| Formula | Space group | Theory | Result |
|---|---|---|---|
| La5Mg4Al | R-3m | r²SCAN | net magnetization 0.00 Bohr magnetons per atom |
| Ba5PdInPb | Fmmm | r²SCAN | ΔEf -0.56 eV atom⁻¹ |
| RbSbO3 | R-3 | HSE06 | calculated band gap 4.26 eV |
| barium thorate | Imma | PBE0 | ΔEf -3.48 eV atom⁻¹ |